Computed values

Crystal & Space group & Case & Functional & Remark & Result \\
\hline
the gas-phase dissociative ionization e⁻ + MoO2I2 → MoOI2⁺ + O + 2 e⁻ & - & - & PBE0-D3(BJ)//ωB97X-D3(BJ) & not checked against measurements & minimum energy thermochemically required for the reaction at 0 K 14.40 eV \\
hydroxylated anatase TiO$_{2}$(001) with 4.7×10¹⁴ cm⁻² terminal OH groups & - & reaction OH* + EtSH → SEt* + H2O (surface group's replacement), 1.28 nm² simulation cell & ωB97M-V//r²SCAN+rVV10 & not checked against measurements; the barrier may be largely the molecule's release from another site & barrier height referenced to the adsorbed state 0.94 eV; transition-state energy relative to the separated reactants 0.29 eV; ΔE‡_rev (adsorbed products) 0.31 eV; energetic span δE, max(E$_{j}$ − E$_{i}$) with state j after state i, desorption included 1.05 eV \\
Ge-doped monoclinic Hf$_{0.5}$Zr$_{0.5}$O$_{2}$ (P21/c) with 6.25% of cation sites substituted & - & zero pressure, one Hf$_{15}$Zr$_{15}$Ge$_{2}$O$_{64}$ SQS & PBEsol & not checked against measurements & ΔE relative to the polar Pca2_1 phase -50.5 meV per formula unit \\
gas-phase ion-pair dissociation e⁻ + WH$_{2}$F$_{2}$ → WHF$_{2}$⁺ + H⁻ + e⁻ & - & - & PBE0-D3(BJ)//ωB97X-D3(BJ) & not checked against measurements; a ground state's spin is unsure & minimum energy thermochemically required for the reaction at 0 K 10.52 eV \\
tetragonal P42/nmc phase of HfO$_{2}$ with Gd (12.5% of cation sites) and Ti (6.25% of cation sites), charge-balanced by vacancies on 3.12% of the O sublattice & - & zero pressure, one Hf$_{26}$Gd$_{4}$Ti$_{2}$O$_{62}$ SQS & LDA & not checked against measurements; the tetragonal cell is distorted, and is tetragonal only on average; nearer to cubic than to tetragonal & shortest pseudocubic lattice parameter 5.056 Å; intermediate pseudocubic lattice parameter 5.064 Å; longest pseudocubic lattice constant 5.080 Å \\
anatase TiO2 with 1 Ca for Ti and 2 F for O in 8 formula units & - & lowest arrangement found, stress-free, space group P-42m & r²SCAN+rVV10 & not checked against measurements & effective coordination number (ECoN) of Ca 6; Δr$_{max}$(Ca) from the ideal site 0.00 Å; Δr$_{max}$(O) from the ideal site 0.55 Å; Δr$_{max}$(F) from the ideal site 0.74 Å \\
AbA AbA-stacked WS$_{2}$ bilayer at 0° twist & - & biaxially strained by +1%, stacking written from the bottom layer up, anion sites capitalized & optB86b-vdW & not checked against measurements; sensitive to the choice of valence shells & total energy referenced to the AbA BcB-stacked structure 68.39 meV per unit cell; vertical separation between the closest atomic planes of neighboring layers 3.651 Å \\
•Ga≡N3 defect near the SiO$_{2}$/GaN(1$\bar{1}$00) interface & - & 0.6 Å deep in GaN, measured from interface 1 & HSE06 & one site in one model; one charge is only metastable; this method failed its lab check on Si and SiC & 0/-1 trap level above the GaN valence band edge 3.74 eV; E$_{CBM}$(GaN) − ε(0/-1) -0.53 eV; ε(0/-1) − E$_{VBM}$, a-SiO$_{2}$ 4.63 eV; thermodynamic transition level (0/-1), energy below the conduction band minimum of amorphous SiO$_{2}$ 2.84 eV \\
amorphous phase of MgSiO$_{3}$ & - & reaction Si-O + HF → Si-F + H-O of one molecule with one Si-O bond, for cleavage of one typical Si–O bond of length 1.61 Å, Si center bound to 4 O, departing O bound to 2 Si and 1 Mg, angles at O of 126° and 130° to the bond & transition-state theory on r²SCAN+rVV10 & not checked against measurements; a learned potential made the glass; other bonds change too; may be several orders of magnitude too high; the search is unsure in glasses with a metal; includes the molecule's move from another atom, where it may react more easily; the attacked bond doesn't fully break; a higher saddle may lie on the way; no tunnelling or back reaction & intrinsic rate constant at 25 °C with the molecule in place at the bond (log10 of the value in s⁻¹) -12.6 \\
the aqueous conversion of [MoO3(C3H2O4)(H2O)]²⁻ (distorted octahedral, singlet, ligand bound by 2 carboxyl O) to [MoO3(C3H2O4)]²⁻ (trigonal bipyramidal, singlet, ligand bound by 2 carboxyl O) & - & balanced by liquid water; ligand, in any protonation state: malonate & r²SCAN-D4/SMD//B3LYP-D4 with no outer waters & not checked against measurements & standard-state Gibbs free energy change (25 °C) -3.9 kJ/mol \\
gaseous AlH2(tBu) & - & name: (tert-butyl)dihydridoaluminium & binary-encounter-Bethe (BEB) theory on Hartree-Fock orbitals with an ωB97M-V threshold & not checked against measurements & ionization rate constant K$_{iz}$ for Maxwellian electrons at T$_{e}$ = 2 eV 3.9e-16 m³/s; ionization rate constant K$_{iz}$ for Maxwellian electrons at T$_{e}$ = 3 eV 3.1e-15 m³/s; ionization rate constant K$_{iz}$ for Maxwellian electrons at T$_{e}$ = 5 eV 2e-14 m³/s; ionization rate constant K$_{iz}$ for Maxwellian electrons at T$_{e}$ = 10 eV 1e-13 m³/s \\
cobalt metal & Fm$\bar{3}$m & C bound to a monovacancy, FM, C coordinated by 5 Co & RPBE & - & C LVM energy (lowest of 3 modes, fixed host) 47 meV; energy quantum of the second-highest of the three localised carbon vibrations with the host held fixed 79 meV; vibrational quantum hν of C in a rigid host (stiffest of three modes) 79 meV \\
the gas-phase protolysis WOCl4 + H2O2 → WO(OOH)Cl3 + HCl & - & - & ωB97M-V//ωB97X-D3(BJ) & - & quantum tunnelling correction factor at 100 °C from the Eckart model for the highest transition state 1.5; quantum tunnelling correction factor at 200 °C from the Eckart model for the highest transition state 1.3; quantum tunnelling correction factor at 300 °C from the Eckart model for the highest transition state 1.2; quantum tunnelling correction factor at 400 °C from the Eckart model for the highest transition state 1.1 \\
fragmentation of a free OsS molecule into atomic osmium and the S⁻ anion upon electron capture & - & - & B2GP-PLYP-D3(BJ)//ωB97X-D3(BJ) & not checked against measurements; includes a large, rough spin-orbit shift & minimum energy thermochemically required for the reaction at 0 K 2.11 eV \\
rock-salt TiN(001) / Al-terminated θ-CuAl2(110) junction & - & layers listed bottom to top, 12:5 commensurate supercell, up to 2.2% strain, close-packed directions misaligned by 16° between successive crystals & PBEsol & the same calculation in r2SCAN missed its lab check; an idealized interface; a lower structure may exist & work of adhesion of CuAl$_{2}$ on TiN 1.29 J m-2 \\
cobalt monosilicide & P2$_{1}$3 & self-supporting film (orientation (100), thickness 1.75 nm), 32-atomic-layer slab, Co/Si termination on both sides, each cleaved 0.87 Å above the next Co/Si layer, in-plane current along the more conductive <100> direction at 300 K, from atomic-sphere projections & r2SCAN & magnetic here, unlike the bulk, perhaps spuriously; functionals differ widely on its moments & ballistic conductance projected onto layer 31 from the top (Si), normalised to the total 1.6 %; ballistic conductance projected onto layer 32 from the top (Co), normalised to the total 8.6 % \\
aqueous complexation reaction [VF$_{2}$(H$_{2}$O)$_{4}$]⁺ + F⁻ = [VF$_{3}$(H$_{2}$O)$_{3}$]⁰ + H$_{2}$O & - & - & LC-ωPBE-D3(BJ)/SMD//B3LYP-D4 with no outer waters & the same calculation in ωB97M-V/SMD missed its lab check; the method's mean absolute error on like measurements is 8.8 log units & common logarithm of the equilibrium binding constant at 25 °C 18.1 \\
free pair of neutral krypton and iridium atoms & - & most stable electronic state found & scalar-relativistic r²SCAN & - & energy gap between the two lowest electronic configurations found at 0.35 Å 0.12 eV; energy gap between the two lowest electronic configurations found at 0.4 Å 0.50 eV; energy gap between the two lowest electronic configurations found at 1 Å 0.05 eV; energy gap between the two lowest electronic configurations found at 1.5 Å 0.96 eV; energy gap between the two lowest electronic configurations found at 1.6 Å 0.43 eV; energy gap between the two lowest electronic configurations found at 1.8 Å 0.26 eV \\
molybdenum & Im$\bar{3}$m & interstitial C atom at a coherent twin interface on the (112) plane & r2SCAN & not checked against measurements; may not be converged with the cell's size & defect–fault interaction energy at the energetically preferred fault site, negative if attractive -1.306 eV \\
amorphous In-Ga-Zn oxide (In:Ga:Zn = 3:1:2) & - & O atom (bonded to 1 In, 2 Ga and 2 Zn; to 1 In, 2 Ga and 1 Zn without the defect; 3.44 Å from the defect) at an O vacancy holding one H (charge -1; as H on metal; the missing O was bonded to 3 In and 1 Zn; nearest metals In at 1.7 Å, In at 2.1 Å, In at 2.5 Å, In at 2.7 Å and Zn at 3.7 Å) & r2SCAN & such values missed their lab check; a learned potential made the glass; it may ionize in a larger cell; metals trap two of the electrons, and in HSE06 such forms are almost never as stable as charge +1 & ¹⁷O quadrupole coupling C_Q (eQV_zz/h) 3.22 MHz; EFG asymmetry parameter η 0.41 \\
a 2-atom Rh cluster on bare monoclinic HfO2(-111) & - & lowest form found, unreacted with the surface & rev-vdW-DF2 & the same calculation in r2SCAN+rVV10 missed its lab check; rests on an intact structure that is metastable against reacting with the surface & E$_{b}$ = [n E$_{adatom}$/slab − E$_{cluster}$/slab − (n − 1) E$_{slab}$]/n 0.74 eV; E$_{detach}$ (one atom to an isolated adatom) 1.48 eV \\
gas-phase reaction SeH(NHtBu) → SeH + NHtBu & - & - & a collision-limit estimate on r²SCAN-D4//PBE0-D3(BJ) & not checked against measurements & log10 k$_{∞}$ (s⁻¹), upper bound, 200 °C -4.4; log10 k$_{∞}$ (s⁻¹), upper bound, 300 °C -0.5; log10 k$_{∞}$ (s⁻¹), upper bound, 400 °C 2.3 \\
Al$_{3}$Ta deposition on Al-terminated Al$_{3}$Ta(110) by thermal ALD with alternating exposures to first Ta(CH$_{3}$)$_{3}$Cl$_{2}$ and then AlH$_{3}$(N(CH$_{3}$)$_{3}$) & - & doses: 10 Pa for 2 s then 100 Pa for 10 s, with 5 s purges & a mean-field microkinetic model on rev-vdW-DF2 (worse than guessing on published processes) & this model missed its lab check; growth from the precursor alone may be false; the model has no sink for the precursor's carbon, so any that stays limits growth; some by-products' volatility is assumed; saturation is unsure, as dense layers rebuild the surface; the cycles deposit an excess of the co-reactant's metal, off the film's composition, with solid Al4C3 favoured; the co-reactant alone keeps depositing its own metal & net Al GPC at 200 °C 420 atoms/nm²; net Ta GPC at 200 °C 2.5 atoms/nm² \\
sapphire (aluminum(III) oxide) & - & Ir interstitial (Ir$_\text{i}$), net spin moment: 0 μB for charge -1, 1 μB for charge -2 & HISS & the same atoms are lower as another defect; one vibration describes it poorly; such values missed their lab check & S$_{HR}$ in charge state -1, from the geometry of charge state -2 92; energy of the effective phonon mode at charge -1, 1D configuration coordinate for the -1/-2 transition 28 meV; energy of the effective phonon mode at charge -2, 1D configuration coordinate for the -1/-2 transition 30 meV; luminescence band width at 0 K for capture of a hole by the defect with charge -2 0.60 eV \\